Calculated properties

formula & space group & case & functional & remark & result \\
\hline
fifth transition state in the aqueous cleavage of the Hf-O bond of Hf(OH)3-OHf(OH)3 (a cluster model of HfO2) by H2O2 (keeping its O-O bond) & - & 3 further explicit waters, etchant at 1 mol/L, a path on which the metal first binds the new group; at this point: Hf-O breaks & B3LYP-D4/C-PCM & - & d(Hf–O) for the bond to the leaving group 2.907 Å; imaginary frequency (absolute value) 114 cm⁻¹ \\
gas-phase silylation Nb((CH3)3CN)(N(CH3)2)3 + SiH4 → Nb((CH3)3CN)(N(CH3)2)2(SiH3) + HN(CH3)2 & - & - & PBE0-D3(BJ)//ωB97X-D3(BJ) & not checked against measurements & ΔH_rxn at 298 K 60.4 kJ/mol \\
a-Ta₂O₅ with an OH site density of 4.7 sites/nm² & - & reaction O-H* + Ru(tmm)(CO)3 → O-Ru(CO)3(tmm·H)* (Ru(tmm)(CO)3 = tricarbonyl(trimethylenemethane)ruthenium) at a full inhibitor layer of trimethoxy(propyl)silane (bound by Si(nPr)(OMe)3 + H* → SiC5H13O2* + CH4O; 1.6 per nm²), less one molecule per cell,, in-plane cell area 1.27 nm² & rev-vdW-DF2//r2SCAN+rVV10 & not checked against measurements; one patch of a glass that a learned potential made; the slab has a lower form & transition-state level, with the zero of energy at the separated reactants 0.50 eV; activation energy from the adsorbed state 1.08 eV; shift of the transition-state energy by the inhibitor, inhibited less uninhibited surface, each at its best site 0.17 eV; reaction energy before product desorption, relative to the separated reactants -0.80 eV \\
low-density a-InGaZnO₄ model with ρ = 5.53 g·cm⁻³ & - & O atom (bonded to 2 In and 2 Zn; 3.06 Å from the defect) at interstitial H (charge -1; as a hydroxyl; nearest metals In at 2.5 Å, In at 2.7 Å, Zn at 2.7 Å, In at 2.7 Å and In at 2.9 Å) & HSE06 on r2SCAN geometries & such values missed their lab check; a learned potential made the glass; metals trap two of the electrons, and in HSE06 such forms are almost never as stable as charge +1; includes a lasting rearrangement of the glass & ¹⁷O QCC (C_Q) -2.28 MHz \\
hydrogenated amorphous silicon carbide (SiC:H) with 42% H (modelled as Si40C44H60) & - & one Xe atom, at one cell's lowest site, centred 1.5 Å from the nearest atom of the undisturbed glass, closest contact Xe to H 2.42 Å, at rest & r2SCAN+rVV10 & the glass is a bond-switching model & highest harmonic vibrational wavenumber of the guest in the rigid glass 120 cm⁻¹; rigid-host harmonic frequency ω of guest mode 2 (in descending order of frequency) 80 cm⁻¹; harmonic vibrational frequency of the guest's 3rd highest mode with the glass atoms frozen 80 cm⁻¹ \\
aqueous conversion of [TiO(C3H2O4)(OH)2]²⁻ (square pyramidal, singlet, ligand bound by 2 carboxyl O) to [TiO(C3H2O4)(OH)2(H2O)]²⁻ (octahedral, singlet, ligand bound by 2 carboxyl O) & - & balanced by liquid water; ligand, in any protonation state: malonate & ωB97M-V/SMD//B3LYP-D4 with 12 explicit outer waters and a learned potential's vibrations & not checked against measurements; unsure by about 10 kJ/mol & standard Gibbs free energy change at 25 °C 26.0 kJ/mol \\
cubic C & Fd3̄m & point defect Ca_{C} & HSE & - & r_min(Ca–C), charge state q = -1 1.88 Å; off-centre displacement of the Ca atom at charge -1 0.36 Å; r_min(Ca–C), charge state q = -2 1.93 Å; off-centre displacement of the Ca atom at charge -2 0.14 Å \\
amorphous Ga-Zn oxide (Ga:Zn = 1:5) & - & 12 O atoms (those within 4 Å of the defect) at an O vacancy (charge +2; the missing O was bonded to 4 Zn; nearest metals Zn at 2.3 Å, Zn at 2.7 Å, Zn at 2.8 Å, Zn at 3.4 Å and Zn at 3.7 Å) & r²SCAN & not checked against measurements; a learned potential made the glass; without the cell's charged background, about 0.2 eV higher per unit of positive charge & mean O 1s binding energy shift in the initial-state approximation, relative to the same atoms without the defect 0.06 eV \\
dissociation of adsorbed CH₂CCH₂ into CH₂CCH* and H* on Si-terminated NiSi₂(111) & - & - & rev-vdW-DF2 & not checked against measurements & reaction energy for separately adsorbed reactants and products 0.72 eV \\
GaAs & F-43m & Ga on As's site at the Ga core of the 90° Shockley partial, Burgers vector 1/6⟨112⟩, line along ⟨110⟩, glide plane (111), core structure: glide set, with the double-period reconstruction, one defect per 16.0 Å of line & HSE06 on r2SCAN geometries & the same calculation in r2SCAN missed its lab check in Si & segregation energy from the bulk (charge state -1) to the dislocation core (charge state 0), Fermi level at mid-gap, sign chosen so that positive means attraction 1.36 eV; segregation energy to the dislocation for charge state 0, sign chosen so that positive means attraction 1.72 eV \\
fragmentation of adsorbed AlH(CH₃)₂F into AlH(CH₃)F and CH₃ adspecies on Al-terminated Al₃Ta(110) & - & - & r2SCAN+rVV10//rev-vdW-DF2 & the same calculation in rev-vdW-DF2 missed its lab check & activation barrier relative to the adsorbed reactant 0.75 eV \\
a regular Si-O bond near the interface of amorphous La2O3 on amorphous SiO2 & - & 2.7 Å into the amorphous SiO2 from interface 1, total charge 0, reaction: Si-O + a free H atom → Si• + H-O & HSE & one path at one site in one model; an end point may not be fully relaxed; may include a change elsewhere in the stack; the path dips below its end; not checked against measurements & energy of the final state relative to the neutral site alone and a free H atom 0.00 eV \\
aqueous cleavage of the Si-H bond of Si(OSiH3)(SiH3)(OH)-H (a cluster model of silicon with oxygen) by OH⁻ & - & with 3 extra explicit water molecules and 1 M etchant, via an associative route other than the lowest route identified & ωB97M-V/C-PCM//B3LYP-D4 & this method missed its lab check & Gibbs free energy of activation ΔG‡ at 25 °C for the greatest climb from the reactants or any previously reached minimum 40.0 kJ/mol \\
cubic Y₂O₃ & Ia3̄ & point defect Cuᵢ & r²SCAN & the guest may have taken a host atom's site; this charge state isn't settled & QTAIM charge of the Cu atom with the defect in the -2 charge state -0.50 e \\
orthorhombic Rh₄Pb₅ & Fmmm & relaxed using the r2SCAN functional, a the shortest axis and c the longest & r2SCAN + Boltzmann transport with a constant mean free path & this method missed its lab check; a component's sign depends on the scattering that is assumed & low-field ordinary Hall constant at 295 K for a field applied along the a direction (positive if hole-like) 5.29 ×10⁻¹⁰ m³/C; 295 K ordinary Hall coeff. (low field, B along b, − for electrons, + for holes) 0.602 ×10⁻¹⁰ m³/C; initial slope dρ_H/dB of the ordinary Hall resistivity at 295 K for B ∥ c (negative if electron-like) 4.36 ×10⁻¹⁰ m³/C; directional mean of the ordinary Hall coefficient for ω_cτ ≪ 1 at 295 K (R_H < 0 for electrons) 3.42 ×10⁻¹⁰ m³/C \\
gaseous AlMe2(tBu) & - & name: (tert-butyl)dimethylaluminium & PBE0-D3(BJ)//ωB97X-D3(BJ) & - & IE_v 8.29 eV; adiabatic ionization potential 7.46 eV \\
disordered RuO₂ adlayer on Ru(0001) with surface OH coverage of 3.8 per nm² (model of native RuOx on Ru) & - & reaction HfCl4 → HfCl3* + Cl*, in-plane cell area 1.57 nm² & rev-vdW-DF2//r2SCAN+rVV10 & r2SCAN+rVV10 missed its lab check on barriers; from a constrained structure, not a true saddle; includes a change of the surface's moments; its electronic state is in doubt; one patch of a glass that a learned potential made & activation energy from the adsorbed state -0.01 eV \\
third transition state in the aqueous cleavage of the Si-Si bond of Si(GeH3)(SiH3)(OH)-SiH3 (a cluster model of SiGe) by HF2⁻ & - & 3 further explicit waters, etchant at 1 mol/L, associative path; at this point: 2 H transfers & ωB97M-V/SMD//B3LYP-D4 & - & intrinsic atomic orbital (IAO) charge on the Si center 1.14 e; IAO-derived partial atomic charge on the Si being displaced -0.17 e \\
gadolinium-doped Hf₀.₅Zr₀.₅O₂ in the polar Pca2_1 phase, Gd on 6.25% of cation sites with compensating V_O on 1.56% of O sites & - & (001) film, ε_xx = ε_yy = 0%, single SQS cell (Hf₁₅Zr₁₅Gd₂O₆₃) & r²SCAN & not checked against measurements; 4f levels left out & calculated energy band gap (counting any defect levels) 3.8 eV \\
pair of neutral Sc and Y atoms in vacuum & - & lowest of the calculated electronic states & scalar-relativistic r2SCAN & - & energy difference ΔE between the second-lowest and lowest electronic configurations found at a separation of 0.6 Å 0.21 eV; energy difference ΔE between the second-lowest and lowest electronic configurations found at a separation of 0.7 Å 0.67 eV; energy difference ΔE between the second-lowest and lowest electronic configurations found at a separation of 0.8 Å 0.01 eV; energy difference ΔE between the second-lowest and lowest electronic configurations found at a separation of 0.9 Å 0.94 eV; energy difference ΔE between the second-lowest and lowest electronic configurations found at a separation of 1 Å 0.67 eV; energy difference ΔE between the second-lowest and lowest electronic configurations found at a separation of 1.1 Å 0.80 eV \\
amorphous 1:3:6 indium-gallium-zinc oxide & - & Zn atom (bonded to 4 O at 1.90 to 2.16 Å), quenched sample no. 3, free of defects & r2SCAN with semicore states & such values missed their lab check; a learned potential made the glass & C_Q(⁶⁷Zn) 32.8 MHz \\
2H-AlN & - & point defect Zr_{Al}, ground-state structure at each charge state q & HSE & not checked against measurements & relaxation volume of the defect with charge 0 9.5 Å³; slope of the defect formation energy versus biaxial strain in the (001) plane (tensile positive) for charge state 0 -266 meV/%; strain derivative of the defect formation energy for uniaxial stress along [100] (tensile strain positive), charge state 0, minimum over defect orientations -116 meV/%; dE_f/dε for uniaxial stress ∥ [100] (ε > 0 in tension, q = 0, max. over orientations) -84 meV/% \\
gaseous BOCl & - & name: chlorooxoboron & ωB97X-D3(BJ) & - & harm. freq. (mode 1/4, ascending) 423 cm⁻¹; harm. freq. (mode 2/4, ascending) 425 cm⁻¹; harm. freq. (mode 3/4, ascending) 698 cm⁻¹; harm. freq. (mode 4/4, ascending) 2045 cm⁻¹ \\
SiN(CH₃)₂* on the Si-terminated RhSi(011) surface (MnP structure type, axes b < a < c) & - & - & rev-vdW-DF2 & this method missed its lab check & energy of formation from CH₄(g), NH₃(g), SiH₄(g) and H₂(g) 0.29 eV \\
amorphous 4:2:3 indium-gallium-zinc oxide & - & Zn atom (bonded to 5 O; 3.67 Å from the defect) at an O vacancy holding one H (charge +1; as H on metal; the missing O was bonded to 1 In, 1 Ga and 2 Zn; nearest metals Zn at 1.9 Å, Zn at 2.0 Å, Ga at 2.9 Å, Ga at 3.0 Å and In at 3.7 Å) & LAK on r2SCAN geometries & such values missed their lab check; a learned potential made the glass; includes a lasting rearrangement of the glass & C_Q(⁶⁷Zn) -6.3 MHz \\
interstitial O near the interface of HfO2/SiO2 on Si(001) & - & 1.1 Å into the amorphous SiO2 from interface 1, the upper (001) face of Si against SiO2, bonded to 2 Si at charge 0, bonded to 2 Si at charge -2 & HSE & one site in one model; shallow levels aren't counted; the defect moves or rebonds away from this site; its depth differs with its charge & stable charge state q for E_F = E_V (Si) 0.00 e; equilibrium charge state at E_F = E_C in Si -2 e \\
gaseous InMeBr2 & - & name: dibromo(methyl)indium & ωB97M-V//ωB97X-D3(BJ) & - & Br 4p component of the MO emptied upon vertical ionization 80 %; C 2p component of the MO emptied upon vertical ionization 16 %; r_rms (ionized orbital, vertical ionization) 2.2 Å \\
F in place of one Mo atom 4.6 Å below the Mo/Si-terminated tetragonal MoSi2(110) surface & - & F relaxes off the site & RPBE on rescaled rev-vdW-DF2 geometries & the same calculation in rev-vdW-DF2 missed its lab check on pure metals & substitution energy ΔE_sub (F source: HF gas minus 0.5 H₂, Mo sink: solid Mo) 4.78 eV \\
CF3 adsorbed on Ru(0001), with a quarter layer of O in hcp hollows (2×2) & - & coverage 0.99 per nm², intact & vdW-DF2 & - & d_min(C_ads-Ru_surf) 2.19 Å \\
InP (F-43m) with Cd on 6.25% of the In sites (1.2×10²¹ cm⁻³) & - & periodic array of neutral dopants, at the undoped r2SCAN+rVV10 lattice, no spin-orbit coupling & LAK on r2SCAN geometries & the same calculation in HSE06 missed its lab check & Moss–Burstein shift from rigid-band doping of the pure host to the same hole concentration 0.461 eV; optical effective mass of the undoped host at the same hole concentration in the rigid-band approximation 0.575 m0; unscreened ħω_p (undoped host, rigid bands, same hole concentration) 1.71 eV \\
reaction WBr₃(g) → WBr₂(g) + Br(g) & - & - & CCSD(T)//ωB97X-D3(BJ) & not checked against measurements & BDE at 0 K 3.73 eV \\
H/Si(100)-(2×1) at one H per dimer atom & - & reaction BuPO3H2 → O2P(OH)Bu* + H* (by O-H scission, opening one of the surface's Si-Si bonds; BuPO3H2 = butylphosphonic acid), 10 Pa gas pressure, 1.18 nm² cell & transition-state theory on rev-vdW-DF2//r2SCAN+rVV10 & this method missed its lab check on sticking probabilities; a lower path may exist; the product can fall back, so it assumes a further step that takes 1 s; with estimated vibrations & log10 of the net turnover frequency in s⁻¹ at 150 °C, neglecting competing reactions -7.9; log10 of the net turnover frequency in s⁻¹ at 250 °C, neglecting competing reactions -7.0; log10 of the net turnover frequency in s⁻¹ at 350 °C, neglecting competing reactions -7.2; log10 of the net turnover frequency in s⁻¹ at 450 °C, neglecting competing reactions -8.3 \\